crystal  symmetry  case  theory  remark  result
Zr2Sn2S7Se  Pm  two-dimensional crystal, 1 layer  r2SCAN+D3(BJ)  -  calculated band gap 0.66 eV
Sr2CoGe2O7  P-421m  Ga substitutional on Co (Ga(Co)), 1 in 4  HSE06 hybrid DFT  doubtful: the moment doesn't fit the electron count, so bands are partly filled on this k-mesh  calculated widest gap near the Fermi level 2.922 eV; calculated gap between filled and empty levels 0.000 eV; net spin moment of the cell 8.25 μB; largest spin moment on one atom 2.676 μB
SrNiGe2(100) slab  Cmmm  8.3 Å film  r2SCAN meta-GGA  -  density of states within about 0.2 eV of the Fermi level 0.557 states/eV per atom
Sc3Pd4Ag  R-3m  Cu substitutional on Pd (Cu(Pd)) (next to 3 Ag, 6 Pd and 5 Sc), 1 in 16  WC  -  density of states within about 0.4 eV of the Fermi level 0.602 states/eV per atom
LaYSeS  R3m  -  PET-OMat-S (machine-learned potential)  -  volume 24.6 Å³/atom
Cs2NaAlF6  Fm-3m  -  HSE06 hybrid DFT  -  calculated widest gap near the Fermi level 9.203 eV; calculated gap between filled and empty levels 9.203 eV
diaboleite (H4Pb2CuO4Cl2)  -  Se substitutional on Cl (Se(Cl)) (1-fold site), 1 in 4  HSE06 hybrid DFT  -  calculated widest gap near the Fermi level 1.014 eV; calculated gap between filled and empty levels 0.873 eV; net spin moment of the cell 3 μB; largest spin moment on one atom 0.808 μB
TiVAs(101) slab  P4/nmm  9.5 Å film  MACE-MPA-0 (machine-learned potential)  -  surface energy 2.03 J/m2
AgGa2AsSe2(100) slab  I-4m2  8.0 Å film  HSE12  -  ionization energy 4.94 eV
Cs2AgPbBr5Cl  I4mm  -  SevenNet-0 (machine-learned potential)  -  volume 37.1 Å³/atom
FeCuTi4Si4  Cm  -  r2SCAN meta-GGA  -  density of states within about 0.4 eV of the Fermi level 0.619 states/eV per atom; energy of mixing from FeTi2Si2 and CuTi2Si2 in the C2/m structure 25.23 meV/atom
Rh3Zn  R-3m  Au substitutional on Zn (Au(Zn)) (site 2 of 2), 1 in 9  DFT-LDA  -  density of states within about 0.4 eV of the Fermi level 1.250 states/eV per atom